Task: estimate the PET-OMat-S (machine-learned potential) result for CoNiCu4 (P3m1).
Answer: volume 11.4 Å³/atom

Task: estimate the r2SCAN+D3(BJ) result for a Ca-on-Na substitution (6-fold site) in Fr2Na3I5 (C2/m) (1 in 9) (remark: doubtful: it includes the strain energy of another functional's geometry).
Answer: substitution energy 0.98 eV

Task: estimate the HSE06 result for the (110) surface of NpTe (Fm-3m) (10.8 Å film).
Answer: calculated band gap 0.00 eV

Task: estimate the PBEsol result for P substituting for N in Ti4WC4N (R-3m) (1 in 4).
Answer: substitution energy 3.41 eV

Task: estimate the AM05 result for Zr2S3 (C2/m).
Answer: density of states within about 0.4 eV of the Fermi level 0.422 states/eV per atom

Q: What does EAM (force field) give for Fe2Pt2Cu3Ni3 (Pm)?
A: The shear modulus (Hill average) is 49.07 GPa, the Young's modulus (Hill average) is 132.7 GPa, the highest zone-centre vibration of the computed cell is 281.2 cm⁻¹, the energy of mixing from FePtNi3 and FePtCu3 in the R3m structure is 10.84 meV/atom, the Poisson's ratio (Hill average) is 0.353 and the longitudinal speed of sound in a polycrystal is 4.228 km/s.

Q: What does optPBE-vdW give for LaNiCuSi2(100) (P4/nmm) (4.1 Å film)?
A: The density of states within about 0.2 eV of the Fermi level is 0.462 states/eV per atom.

Q: What does SOGGA give for SrLa5Ag6 (Cmmm) (remark: doubtful: it includes the strain energy of another functional's geometry)?
A: The formation energy is -0.17 eV/atom.

Task: estimate the LDA result for Mg2Cd2ZnS3Se2 (Cm).
Answer: mean electron effective mass 0.14 m_e

Task: estimate the MVS result for a neutral B interstitial in Ti6NO (P-31c) (64-atom cell).
Answer: density of states within about 0.4 eV of the Fermi level 0.548 states/eV per atom

Task: estimate the HSE06 result for a film with its surfaces parallel to the (100) planes of TiMo2Al2 (about 10 Å thick (on the ordered crystal's own axes)).
Answer: work function 4.21 eV

Q: What does r²SCAN give for TaWSi(010) (Ima2) (6.0 Å film)?
A: The work function is 4.05 eV.

Task: estimate the LDA result for Y3IrPd2Al3 (P31m).
Answer: density of states within about 0.4 eV of the Fermi level 0.705 states/eV per atom

Task: estimate the HSE06 result for a neutral H interstitial defect in Sn3Si5C2Ge6 (P1) (32-atom cell, from the pure elements) (remark: doubtful: it includes the strain energy of another functional's geometry).
Answer: formation energy -0.93 eV

Task: estimate the PET-OMat-S (machine-learned potential) result for Nb2VW (Fm-3m).
Answer: lowest optical phonon at the zone centre (negative if imaginary) 157.8 cm⁻¹

Q: What does PBEsol give for Mo4Pd3Pt5 (C2)?
A: The density of states within about 0.4 eV of the Fermi level is 0.619 states/eV per atom and the energy of mixing from MoPt2 and MoPd2 in the Immm structure is -14.89 meV/atom.